At the HSE06 level, ZrNb₂WO₄(AsO₄)₄ (space group No. 6) (remark: or more) shows a m_h* in the heaviest direction (HSE06) of 50 m0.

At the HSE06 level, CsAgF₂ (space group No. 123) (remark: or more) shows a m_h* in the heaviest direction (HSE06) of 50 m0.

At the HSE06 level, Sr₃Fe₂O₅Cl₂ (space group No. 139) (carriers: holes) (remark: or more, without spin-orbit coupling) shows a m_h* in the heaviest direction (HSE06) of 50 m0.